First-principles data

## PdPtMg₂ (#139)
PET-MAD-S 1.6 (machine-learned potential) results
remark: doubtful: it relaxed to a cell whose proportions differ from the given one's by over 8%
ΔH_f: -0.84 eV per atom

## TaAs2 (P4/nmm)
mBEEF results
ΔH_f: -0.23 eV per atom